First-principles data

formula & symmetry & method & K0 [GPa] & shear modulus of elasticity [GPa] & modulus of elasticity [GPa] \\
\hline
TlHg2Au4 & R-3m, rhombohedral & r2SCAN & 59 & 7 & 20 \\